The (101) surface plane of Ce3B2N4 (space group Immm, #71) was studied in r2SCAN, where its work function equals 2.45 eV.
The (30-31) surface plane of KPt3Ga2 (space group P6/mmm, #191) was studied in r2SCAN, where its work function equals 3.84 eV.
The (130) surface plane of Sr2Au3Ge5 (space group Ibam, #72) was studied in r2SCAN, where its work function equals 3.76 eV.
The (110) surface plane of ThOsB4 (space group Cmmm, #65) was studied in r²SCAN+rVV10, where its work function equals 4.17 eV.
The (021) surface plane of Pd3B (space group Pnma, #62) was studied in r2SCAN, where its work function equals 4.76 eV.
The (0001) surface plane of NdGa3 (space group P63/mmc, #194) was studied in r2SCAN, where its work function equals 3.61 eV.
Within r2SCAN, the (013) surface plane of ZrVW (space group Imma, #74) is found to have a work function of 3.83 eV.
Within r2SCAN, the (112) surface plane of NdIr2Zn9 (space group I41/amd, #141) is found to have a work function of 4.08 eV.
Within r²SCAN+rVV10, the (20-1) surface of Co2PdNb4S12 (space group C2/m) (no spin) is found to have a work function of 5.98 eV.
Within r²SCAN+rVV10, the (101) surface plane of Hf3Si (space group P42/n, #86) is found to have a work function of 3.79 eV.
The (10-10) surface plane of GdMgPt (space group P-62m, #189) was studied in r2SCAN, where its work function equals 3.06 eV.
Within RPBE, the (111) surface plane of Pd3S4 (space group Fd-3m, #227) is found to have a work function of 4.90 eV.
The (10-10) surface plane of Fe4Rh3 (space group R-3m, #166) was studied in r2SCAN, where its work function equals 4.40 eV.
Within r2SCAN, the (001) surface plane of Dy2Ta3Ge4 (space group P21/c, #14) is found to have a work function of 3.45 eV.
The (110) surface of Ti3Ni4Si4 (space group Immm) (no spin) was studied in r2SCAN, where its work function equals 3.98 eV.
The (111) surface plane of TiNiRh2 (space group P4/mmm, #123) (spin polarization neglected) was studied in r2SCAN, where its work function equals 4.79 eV.
Within r2SCAN, the (102) surface plane of Ti4TaIr (space group P4/mmm, #123) is found to have a work function of 4.06 eV.
The (20-25) surface plane of HfNi6Si4 (space group R-3m, #166) was studied in r2SCAN, where its work function equals 4.88 eV.
The (100) surface plane of Fe5Ga2Si (space group I4/mmm, #139) was studied in r2SCAN, where its work function equals 4.56 eV.
Within r2SCAN, the (10-1) surface plane of Zr2SeS2 (space group C2/m, #12) is found to have a work function of 4.02 eV.
The (130) surface plane of DyPdCd2 (space group Cmcm, #63) was studied in r2SCAN, where its work function equals 3.88 eV.
Within r2SCAN, the (10-14) surface of Nb3Mo3Al2 (space group R32) is found to have a work function of 4.09 eV.
The (130) surface plane of ThGe2 (space group Cmcm, #63) was studied in r2SCAN, where its work function equals 3.89 eV.
Within r2SCAN, the (101) surface plane of Dy2PtAl4Si2 (space group I4/mmm, #139) is found to have a work function of 3.95 eV.